Calculated properties

formula	case	method	remark	⁷¹Ga QCC (C_Q) [MHz]
low-density a-InGaZnO4 (ρ = 5.53 g/cm³)	Ga atom (bonded to 4 O; 3.09 Å from the defect) at interstitial H (charge -1; as H on metal; nearest metals Zn at 1.7 Å, In at 1.9 Å, Ga at 3.1 Å, Ga at 3.4 Å and Zn at 3.4 Å)	HSE06 on r2SCAN geometries	such values missed their lab check; a learned potential made the glass; usually not the lowest form at this charge	-15.2